GaAg3Sr in I4mm
functional: DFT (r2SCAN)
luminous transmittance T_lum for a 10 nm thin film: 36 %
spectral width of the hyperbolic regime: 0.00 eV
mean imaginary dielectric constant ε₂ due to interband transitions at wavelengths of 800 to 2500 nm: 36

vanadium pentachloride in P-1
functional: hybrid DFT (HSE06)
computed energy band gap: 2.00 eV

TaCuO3 in R-3
functional: r2SCAN + spin-orbit coupling
spin-splitting energy ΔE (VB): 0.00 meV
α (VB spin splitting): 0.00 eV Å
conduction band spin-splitting energy: 0.00 meV
conduction-band spin-splitting coefficient α: 0.00 eV Å

BeCdS2 in I-42d
functional: DFT (r2SCAN)
energy separation between the two highest valence bands: 0.07 eV

Ru2CaB2 in C2/c
functional: DFT (r2SCAN)
colour parameter L*: 73
color coordinate a*: 1
yellowness (b*): 0.00
C*: 1

Na2Pb3ThSe6 in C2/m
functional: hybrid DFT (HSE06)
computed Eg (direct): 2.24 eV
computed band gap in the presence of spin-orbit coupling: 1.80 eV
computed SOC-corrected minimum direct gap: 1.80 eV

DyAgTe2 in P-421m
functional: r2SCAN+rVV10 shifted to the HSE06 gap
refractive index n (λ → ∞): 3.09
ε∞: 9.52
optical constant n at 589 nm: 3.76
Δn(λ → ∞): 0.088
optical anisotropy Δn (589 nm): 0.083
absorption threshold for vertical transitions at α = 1 μm⁻¹: 1.92 eV

Zr2GaAl2 in Fdd2
functional: DFT (r2SCAN)
optical absorption per unit volume of a small spherical particle in water between 400 and 700 nm: 13 μm²/μm³
optical absorption per unit volume of a small spherical particle in water between 700 and 1350 nm: 4.9 μm²/μm³

PtPd3Fe2 in Cmcm
functional: DFT (r2SCAN)
volume per atom: 14.3 Å3/atom

rubidium tetrachlorozincate in Pnma
functional: hybrid DFT (HSE06)
computed Eg (direct): 5.98 eV
computed band gap in the presence of spin-orbit coupling: 5.98 eV

Ba3Ta2O7 in I4/mmm
functional: DFT (r2SCAN)
average Ba Bader charge: 1.52 e
average Ta Bader charge: 2.59 e
average O Bader charge: -1.39 e

Ba2PdCuBi2 in P-6m2
functional: r2SCAN+rVV10
ε2^inter(0.5 eV): 8.4
ε2^inter(0.75 eV): 8.7
ε2^inter(1 eV): 17
ε2^inter(1.25 eV): 7.7
ε2^inter(1.5 eV): 8.8
ε2^inter(2 eV): 11